Calculated properties

r2SCAN+rVV10 run on glassy ZrF₄, ligand transfer F* + SiCl2(CH3)2 → Cl* + SiFCl(CH3)2, which hands Cl to a top Zr atom (originally bonded to 6 F), 1.39 nm² cell (remark: one site of one small amorphous model) finished: interatomic Cl-Zr distance in the activated complex (bond made by the reaction) = 2.47 Å, interatomic Si-F distance in the activated complex (bond made by the reaction) = 1.88 Å, Si-Cl separation at the saddle point (bond broken in the reaction) = 2.59 Å, F-Zr separation at the saddle point (bond broken in the reaction) = 2.09 Å, lower bound for the TS imaginary mode (magnitude) = 130 1/cm